| Compound | Space group | System | Functional | Surface formation energy [J/m²] |
|---|---|---|---|---|
| hafnium titanium nitride HfTiN | No. 31 | (011) surface | DFT (r2SCAN) | 2.42 |
| lanthanum beryllium boride La2BeB7 | No. 100 | (201) surface | DFT (r2SCAN) | 1.85 |
| radium phosphide Ra2P | No. 164 | (01-12) surface | r²SCAN+D4 | 0.31 |
| RbKTa2Te2O12 | C2221 | (100) surface | DFT (r2SCAN) | 1.06 |
| lead pyrotantalate (Pb2Ta2O7) | No. 36 | (130) surface | r²SCAN+rVV10 | 0.94 |
| tantalum molybdenum nitride Ta2MoN3 | No. 189 | (11-20) surface | DFT (r2SCAN) | 2.30 |
| rhodium zinc germanide Rh2ZnGe | No. 225 | (210) surface | DFT (r2SCAN) | 1.46 |
| (21-31)-oriented intermetallic LaNi2Rh3 surface | No. 191 | treated as non-magnetic | DFT (r2SCAN) | 2.01 |
| cesium tin selenide Cs2SnSe3 | No. 12 | (11-1) surface | r²SCAN+rVV10 | 0.19 |
| (0001)-oriented ordered Zr2W1.5Mo1.5Si surface | No. 187 | - | DFT (r2SCAN) | 2.41 |
| hafnium cobalt boride HfCo3B2 | No. 191 | (21-30) surface, treated as non-magnetic | DFT (r2SCAN) | 3.24 |
| (011)-oriented BiSbO3 surface | No. 33 | - | DFT (r2SCAN) | 0.25 |
| ruthenium tantalum nitride RuTa4N3 | No. 187 | (20-21) surface | DFT (r2SCAN) | 2.75 |
| (0001)-oriented Al5C3N surface | No. 194 | - | DFT (r2SCAN) | 1.00 |
| (0001)-oriented ordered LiBa0.75Sr0.25P surface | No. 164 | - | DFT (r2SCAN) | 0.71 |
| RuIr3Zn12 | P-6m2 | (0001) surface | DFT (r2SCAN) | 1.13 |